DFT results

Calculations on Pt₃Cu₄(112̄0) surface in R3m (4.0 Å thick film) with MEAM (force field) yield a surface energy of 1.72 J/m2.
With HSE06, we obtain for Rb₂NiH₄(100) surface in I4/mmm (14.6 Å thick film) an ionization energy of 4.42 eV.
With r²SCAN+rVV10, we obtain for a silver-on-nickel substitution in BaNiGa₂ in Cmcm (1 in every 8 substituted) (remark: doubtful: it includes the strain energy of another functional's geometry) a substitution energy of 0.53 eV.
With HSE06, we obtain for a platinum-on-vanadium substitution in C15 Laves phase TaV₂ (1 in every 16 substituted) a density of states within about 0.4 eV of the Fermi level of 0.369 states/eV per atom.